Computed values

Task: estimate the DFT-PBEsol result for HfBaAs2O8 (space group P-3m1).
Answer: directionally averaged hole effective mass (harmonic mean) 1.936 m_0 and optical transition energy (median) 9.125 eV

Q: What does DFT-PBEsol give for PtPd3Y4 (space group P4/mmm)?
A: The heat of formation is -0.95 eV/atom.

Q: What does DFT-r2SCAN give for La4PTe2Se (space group P2/m)?
A: The DOS near EF (about ±0.2 eV) is 0.454 states/eV per atom, the Hill-averaged shear modulus GH is 34.92 GPa, the Young's modulus (Voigt–Reuss–Hill average) is 88.63 GPa, the Poisson's ratio νH in the Hill approximation is 0.269, the polycrystalline longitudinal sound velocity is 4.243 km/s and the transverse acoustic velocity vT in polycrystalline form is 2.385 km/s.

Q: What does PET-MAD-S 1.6 (machine-learned potential) give for Mg3AlSn4 (space group Pmmm)?
A: The heat of formation is 0.00 eV/atom.